At the DFT-r2SCAN level, rhombohedral KSb(BO<sub>3</sub>)<sub>2</sub> (No. 148) (gap: HSE06, wavelength: 589, thickness: 500) shows a computed Kane energy of the transition across the least direct gap of 2.34 eV. According to r2SCAN+rVV10, In2SiS3 (P-1) has a computed Kane energy of the transition across the least direct gap of 0.48 eV.